DFT results

| Compound | System | Theory | Remark | Result |
|---|---|---|---|---|
| TiO2/GeO2 superlattice (rutile phase, (100) stacking) | 2 and 2 cation planes in turn, stress-free, space group Pmn21, the ideal rutile cell's axes | DFT-PBEsol | the same calculation in r2SCAN+rVV10 missed its lab check; undoped rutile TiO2 comes out much too soft | soft-mode frequency along a 255 cm-1; soft-mode frequency along b 222 cm-1; soft-mode frequency along c 95 cm-1; soft-mode share of the ionic permittivity along a 0.72; soft-mode share of the ionic permittivity along b 0.55; soft-mode share of the ionic permittivity along c 0.73 |
| H-transfer step from adsorbed PH2 to the Co(0001) surface, PH2* → PH* + H* | - | harmonic transition-state theory on r2SCAN+rVV10//rev-vdW-DF2 | the same calculation in rev-vdW-DF2 missed its lab check on barriers; the saddle is mainly another motion than the bond's breaking | log10 of the forward rate constant in s⁻¹ (200 °C) 10.8; log10 of the forward rate constant in s⁻¹ (300 °C) 11.2; log10 of the forward rate constant in s⁻¹ (400 °C) 11.4; log10 of the backward rate constant in s⁻¹ (300 °C, per site at unit coverages) 8.3 |
| 4H-carborundum | diffusion of interstitial B, path: the lowest for long-range travel within one plane, charge +1 | DFT-r2SCAN | not checked against measurements | lowest principal value of the saddle's elastic dipole less the ground state's orientation average (positive if it expands the crystal) 2.6 eV; middle principal value of the saddle's elastic dipole less the ground state's orientation average (positive if it expands the crystal) 10.7 eV; highest principal value of the saddle's elastic dipole less the ground state's orientation average (positive if it expands the crystal) 19.3 eV |
| a-SiO2 slab with 4.1 surface OH per nm² | reaction O-H* + SiHCl3 → O-SiHCl2* + HCl, surface cell area 1.45 nm², p = 10 Pa | transition-state theory on rev-vdW-DF2//r2SCAN+rVV10 | this method missed its lab check on sticking probabilities; one patch of a glass that a learned potential made; the reference surface relaxed to a lower form; the slab has a lower form | log10 of the reverse rate constant in s⁻¹ (250 °C) 2.5; log10 of the reaction probability per collision (250 °C) -8.5 |